Crystal, Space group, Case, Functional, Remark, E_form [eV]
tin(IV) selenide (SnSe2), -, "neutral Sn vacancy in a sheet, in-plane biaxial strain ε = +0.5%, 36-atom cell, Se-rich limit", GGA-PBE, -, 2.1
SnZnSe2, R3m, "neutral Sn-on-Se antisite (next to 3 Sn), 28-atom cell, from the pure elements", PBE+D3(BJ), -, 1.4
B4NP3, Pmm2, "neutral Li interstitial, 32-atom cell, from the pure elements", r²SCAN, doubtful: it includes the strain energy of another functional's geometry, 2.3
CsCl-type HgLi, Pm-3m, "neutral H in an interstitial position, 32-atom host supercell, Hg-rich regime", r²SCAN, doubtful: it includes the strain energy of another functional's geometry, 0.6
HfTa2C3, P2/m, "neutral C vacancy (site 3 of 4), 24-atom cell, from the pure elements", SevenNet-l3i5 (machine-learned potential), -, 1.2
Zr2CSe, R-3m, "neutral C vacancy, 28-atom supercell, referenced to the pure elements", GGA-PBE, doubtful: it includes the strain energy of another functional's geometry, 3.1
Ir-Cu compound IrCu, P-6m2, "neutral Ir vacancy, 36-atom host supercell, Ir-rich regime", PET-MAD-S 1.6 (machine-learned potential), -, 1.7
rock-salt titanium monocarbide, -, "neutral C vacancy, 32-atom host supercell, Ti-rich regime", RPBE, doubtful: it includes the strain energy of another functional's geometry, -1.0
InGa4N5, I-4, "neutral He interstitial, 30-atom cell, from the pure elements", GGA-PBEsol, -, 2.1
calcium magnesium silicide (CaMgSi), Pnma, "neutral Mg antisite on the Si site, 24-atom supercell, referenced to the pure elements", GGA-PBEsol, -, 2.2
hafnium platinum silicide HfPtSi, Pnma, "neutral Si antisite on the Pt site, 24-atom supercell, referenced to the pure elements", PW91, doubtful: it includes the strain energy of another functional's geometry, 2.5
Nb6InSn, Pm-3, "neutral Sn-on-In antisite, 32-atom cell, from the pure elements", PET-OMAD-S (machine-learned potential), -, -0.9
scheelite-type calcium selenate, -, "neutral Ca vacancy, 24-atom supercell, referenced to the pure elements", r²SCAN, -, 12.1
MgZn2O3, Cm, "neutral O interstitial, 36-atom cell, from the pure elements", GGA-PBEsol, -, 1.4
hafnium zirconium nitride HfZr2N3, P-3m1, "neutral N vacancy (next to 3 Hf and 3 Zr), 24-atom supercell, referenced to the pure elements", GGA-PBE, doubtful: it includes the strain energy of another functional's geometry, 3.4
cobalt copper silicide CoCuSi4, R-3m, "neutral Cu antisite on the Si site (10-fold site), 24-atom supercell, referenced to the pure elements", LDA, doubtful: it includes the strain energy of another functional's geometry, 0.6
titanium vanadium oxide TiVO4, Cmmm, "neutral O vacancy (next to 2 Ti and 1 V), 24-atom supercell, referenced to the pure elements", WC, doubtful: it includes the strain energy of another functional's geometry, 4.4
calcium gold arsenide Ca2AuAs, Immm, "neutral Au antisite on the Ca site, biaxial ε∥ = -3%, (110) plane in the ordered lattice's basis, cell size 32 atoms, μi at pure-element values", GGA-PBE, doubtful: it includes the strain energy of another functional's geometry, 1.9
ScAl3N4, Pm-3m, "neutral Al vacancy, 32-atom cell, from the pure elements", PET-OMat-S (machine-learned potential), -, 6.5
YSc2N3, Pmmm, "neutral N vacancy (site 1 of 4), 24-atom cell, from the pure elements", MACE-MPA-0+D3(BJ) (machine-learned potential), -, 3.5
antimony selenoiodide (SbSeI), Pnma, "neutral Se antisite on the I site, 24-atom supercell, referenced to the pure elements", PBE+D3(BJ), -, 1.7
ZrPtSi2, Pmma, "neutral Zr vacancy, 32-atom cell, from the pure elements", GGA-PBE, doubtful: it includes the strain energy of another functional's geometry, 2.4
CdHg2Zn2Te5, Cm, "neutral Zn vacancy (site 1 of 2), 30-atom cell, from the pure elements", LDA, doubtful, 1.8
Mg2GeSiN4, I-4, "neutral Mg vacancy (site 2 of 2), 40-atom supercell, referenced to the pure elements", GGA-PBEsol, -, 6.5
Ge3Si3N8, P-6, "neutral Li in an interstitial position, 28-atom supercell, referenced to the pure elements", GGA-PBEsol, -, 1.2
MoSi4C5, R3m, "neutral C vacancy (site 4 of 5), 40-atom supercell, referenced to the pure elements", PET-OMAD-S (machine-learned potential), -, 2.9
rock-salt lead(II) selenide, -, "neutral F in an interstitial position, 32-atom host supercell, Pb-rich regime", LAK, doubtful: it includes the strain energy of another functional's geometry, -2.1
In4P3As, I-42m, "neutral As vacancy, 32-atom cell, from the pure elements", GGA-PBEsol, -, 2.5
barium tantalum oxide BaTa3O6, Cm, "neutral Ta vacancy, 30-atom supercell, referenced to the pure elements", GGA-PBE, doubtful: it includes the strain energy of another functional's geometry, -0.3
Mg2CdZnO4, Cm, "neutral O vacancy (site 2 of 8), 32-atom cell, from the pure elements", GGA-PBE, -, 3.7
tantalum monocarbide (TaC), P63mc, "neutral C vacancy (site 1 of 2), 32-atom host supercell, Ta-rich regime", PW91, doubtful: it includes the strain energy of another functional's geometry, 1.2
Mg2TiGeO6, R3, "neutral Mg-on-Ti antisite, 40-atom cell, from the pure elements", r²SCAN, doubtful: it includes the strain energy of another functional's geometry, 7.0